Calculated properties

Calculations on the etch step *Al + *OH + HCl(g) → *Al-Cl + H2O(g) (HCl turning OH into H2O; once the site has reacted with 1 HCl) on α-Al₂O₃ (0001), clean surface (1.37 nm² surface cell) with r2SCAN+rVV10 yield a Al-Cl distance at the transition state (a bond that the reaction forms) of 2.40 Å, a O-H distance at the transition state (a bond that the reaction forms) of 1.64 Å, a Cl-H distance at the transition state (a bond that the reaction breaks) of 1.38 Å, a O-Al distance at the transition state (a bond that the reaction breaks, shortest of 3) of 1.88 Å, a O-Al distance at the transition state (a bond that the reaction breaks, longest of 3) of 2.59 Å and a lower bound on the transition state's imaginary frequency of 129 cm-1.